Formula & Space group & Case & Functional & Remark & Result \\
\hline
CaCuW2O8 & P-1 & - & r²SCANh & - & calculated energy gap between occupied and unoccupied states 2.405 eV; largest on-site spin moment 0.736 μ_B \\
In2Ga2P3As & P3m1 & neutral As-on-P antisite (site 4 of 6), 48-atom cell & PBEsol & - & calculated energy gap between occupied and unoccupied states 0.157 eV; calculated width of the largest electronic gap close to EF 0.229 eV \\
magnesium tetraboride & Pnma, No. 62 & Sc_Mg, site fraction 1/8 & mBJ & - & calculated energy gap between occupied and unoccupied states 0.000 eV \\
Pb3SnS4 & R-3m, No. 166 & neutral Sn_i, 32-atom simulation cell & HSE06 & - & calculated energy gap between occupied and unoccupied states 0.074 eV; total spin magnetic moment of the cell 0.007 μ_B; largest on-site spin moment 0.001 μ_B \\
ScSeS & C2/m, No. 12 & neutral Sc_Se, 36-atom simulation cell & HSE06 & - & calculated energy gap between occupied and unoccupied states 0.000 eV \\
Ba5Au2O8 & I4/mmm, No. 139 & neutral O_i, 30-atom simulation cell & HSE06 & - & calculated energy gap between occupied and unoccupied states 0.000 eV; largest on-site spin moment 0.723 μ_B \\
InGa3PAs3 & R3m, No. 160 & Pb_In, site fraction 1/4 & MS0 & - & calculated energy gap between occupied and unoccupied states 0.000 eV \\
GaAl3As4 & R3m, No. 160 & neutral V_As (site 6 of 8), 48-atom simulation cell & HSE06 & - & calculated energy gap between occupied and unoccupied states 0.000 eV \\
CaV2O6 & C2/m & Pb substituting for V, 1 in 6 & HSE06 & - & calculated energy gap between occupied and unoccupied states 2.758 eV; total spin magnetic moment of the cell 1 μ_B; largest on-site spin moment 0.902 μ_B \\
Ag3PSe4 & P-43n, No. 218 & neutral V_P, 32-atom simulation cell & PBEsol & - & calculated energy gap between occupied and unoccupied states 0.000 eV \\
CuBO2 & I-42d, No. 122 & In_B, site fraction 1/10 & LDA & - & calculated energy gap between occupied and unoccupied states 0.262 eV \\
ReSTe & F-43m, No. 216 & Cd_Re, site fraction 1/16 & r²SCAN+D3(BJ)-ATM & - & calculated energy gap between occupied and unoccupied states 0.000 eV \\
RbScGeCl6 & P312, No. 149 & neutral V_Cl, 27-atom simulation cell & HSE06 & - & calculated energy gap between occupied and unoccupied states 1.959 eV; total spin magnetic moment of the cell 1 μ_B; largest on-site spin moment 0.308 μ_B \\
SnSi11 & P31m, No. 157 & neutral V_Si (site 5 of 5), 36-atom simulation cell & PBEsol & - & calculated energy gap between occupied and unoccupied states 0.000 eV \\
Rb2PdH6 & Fm-3m, No. 225 & neutral H_i, 36-atom simulation cell & DD-PBE0 & - & calculated energy gap between occupied and unoccupied states 3.252 eV; total spin magnetic moment of the cell 1 μ_B; largest on-site spin moment 0.232 μ_B \\
Cs2LiTlCl6 & Fm-3m, No. 225 & - & RS-DDH & - & calculated energy gap between occupied and unoccupied states 3.870 eV \\
ZnTiNb2O8 & P2, No. 3 & neutral V_Nb (4-fold site), 24-atom simulation cell & HSE06 & - & calculated energy gap between occupied and unoccupied states 0.481 eV; total spin magnetic moment of the cell 5 μ_B; largest on-site spin moment 1.068 μ_B \\
hexagonal chromium disilicide & - & Y_Cr, site fraction 1/9 & PBEsol & doubtful: the moment doesn't fit the electron count, so bands are partly filled on this k-mesh & calculated energy gap between occupied and unoccupied states 0.000 eV \\
SbP5 & Cm, No. 8 & - & r²SCAN+D3(BJ) & - & calculated energy gap between occupied and unoccupied states 0.000 eV \\
Tl2CuAsO4 & P21, No. 4 & neutral V_Tl (4-fold site), 32-atom simulation cell & DD-RSH-CAM & - & calculated energy gap between occupied and unoccupied states 1.994 eV; total spin magnetic moment of the cell 1 μ_B; largest on-site spin moment 0.676 μ_B \\
Cu2GaAlS4 & I-42m, No. 121 & Cl_S, site fraction 1/16 & LDA & - & calculated energy gap between occupied and unoccupied states 0.000 eV \\
Ba2Bi2Se5 & P-3m1, No. 164 & As_Se (next to 3 Bi), site fraction 1/20 & DD-RSH-CAM & - & calculated energy gap between occupied and unoccupied states 0.539 eV; total spin magnetic moment of the cell 1 μ_B; largest on-site spin moment 0.429 μ_B \\
In2Ga3Al2Sb7 & Imm2, No. 44 & neutral In_Al (site 2 of 2), 28-atom simulation cell & LDA & - & calculated energy gap between occupied and unoccupied states 0.000 eV \\
Sn3Ge2S5Se5 & P1 & Te substituting for S (site 2 of 5), 1 in 10 & rVV10 & - & calculated energy gap between occupied and unoccupied states 0.000 eV \\
Ta6NbVC4 & P3m1 & - & PBEsol & - & calculated energy gap between occupied and unoccupied states 0.000 eV \\
Na2MnGeO4 & Pc, No. 7 & Fe_Mn, site fraction 1/4 & HSE06 & - & calculated energy gap between occupied and unoccupied states 1.814 eV; total spin magnetic moment of the cell 19 μ_B; largest on-site spin moment 4.252 μ_B \\
HgZnSe2 & Pmn21 & - & LDA & - & calculated energy gap between occupied and unoccupied states 0.018 eV \\
RbKSe5 & Cm, No. 8 & neutral Rb_i, 28-atom simulation cell & r2SCAN & - & calculated energy gap between occupied and unoccupied states 0.000 eV \\
Hf2ZrS2Se4 & P-3m1, No. 164 & Ta_Zr, site fraction 1/4 & rVV10 & doubtful: the moment doesn't fit the electron count, so bands are partly filled on this k-mesh & calculated energy gap between occupied and unoccupied states 0.000 eV \\
Ti4PdS8 & F-43m, No. 216 & neutral V_Ti, 52-atom simulation cell & rev-vdW-DF2 & - & calculated energy gap between occupied and unoccupied states 0.000 eV \\
Mg3HgS4 & Cmmm & - & optB88-vdW & - & calculated energy gap between occupied and unoccupied states 0.197 eV \\
Bi3TeS2 & P-3m1, No. 164 & Se_S (6-fold site), site fraction 1/12 & LDA (VWN) & - & calculated energy gap between occupied and unoccupied states 0.000 eV \\